DFT results

Formula  Symmetry  System  Method  Remark  Anisotropic component (A∥ − A_iso)/2 of the ⁹¹Zr hyperfine tensor [MHz]
ordered Hf0.5Zr0.5O2  Pc, #7  La–vacancy complex (La_{Hf}–v_{O}), polar orthorhombic phase, Hf and Zr in alternate (001) planes, charge 0, spin 1/2, on the O site with 2 Hf and 1 Zr at a mean 2.11 Å, about C1 symmetry, nucleus: Zr with 7 O at 2.04 to 2.27 Å, 3.53 Å from the atom with the most spin  PBEsol on HSE06 geometries  the isotropic part lacks core polarization  -0.68
monoclinic ZrO2  -  F–F complex (F_{O}–F_{i}), charge -1, spin 1/2, on the O site with 3 Zr at a mean 2.09 Å, about C1 symmetry, nucleus: Zr with 6 O at 2.13 to 2.30 Å and 2 F at 2.31 to 2.52 Å, with the most spin  HSE06 hybrid DFT  hardly checked against measurements for such a metal; the orbital term is left out, and may be large; the isotropic part lacks core polarization  -15.6